First-principles data

Au$_3$PS$_4$ [I-42m, #121] by PET-OMAD-S (machine-learned potential) → frequency of the lowest Γ-point optical mode (negative values denote imaginary frequencies) -32.99 cm⁻¹
IrAsS [Pca2$_1$, #29] by DFT-PBEsol → frequency of the lowest Γ-point optical mode (negative values denote imaginary frequencies) 126.9 cm⁻¹, average electronic part of the relative permittivity 15.34, average κ$_L$ at 300 K 38.98 W/(m·K), mean phonon thermal conductivity κ$_{ph}$ at 300 K, excluding phonon-isotope scattering 39.46 W/(m·K), directionally averaged long-wavelength refractive index 3.917
Be$_3$ZnSeTe$_3$ [Pm, #6], (100)-plane biaxial strain: -1% by GFN1-xTB (tight binding) → frequency of the lowest Γ-point optical mode (negative values denote imaginary frequencies) 62.33 cm⁻¹
Fr$_2$KInH$_2$F$_4$ [I4/mmm, #139], at the lattice parameters of Fr$_2$KBiH$_2$F$_4$ by DFT-PBEsol → frequency of the lowest Γ-point optical mode (negative values denote imaginary frequencies) -29.45 cm⁻¹, average electronic part of the relative permittivity 2.563, directionally averaged long-wavelength refractive index 1.601, birefringence Δn (n$_e$ − n$_o$) 0.028
ordered Cd$_{0.75}$Mg$_{0.25}$Se$_{0.25}$Te$_{0.75}$ [R3m, #160] by DFT-PBEsol → frequency of the lowest Γ-point optical mode (negative values denote imaginary frequencies) 24.20 cm⁻¹
Mg$_4$Zn$_2$S$_3$Se$_3$ [P3m1, #156] by DFT (r2SCAN) → frequency of the lowest Γ-point optical mode (negative values denote imaginary frequencies) 31.72 cm⁻¹, average electronic part of the relative permittivity 4.590, directionally averaged long-wavelength refractive index 2.142
ordered Sn$_{0.25}$Si$_{0.125}$Ge$_{0.625}$ [Cm, #8], (001)-plane biaxial strain: +3% by vdW-DF2 → frequency of the lowest Γ-point optical mode (negative values denote imaginary frequencies) 46.45 cm⁻¹
Sc$_2$RuAl [P4/mmm, #123], under an applied pressure of 1.5 GPa by DFT (r2SCAN) → frequency of the lowest Γ-point optical mode (negative values denote imaginary frequencies) 164.6 cm⁻¹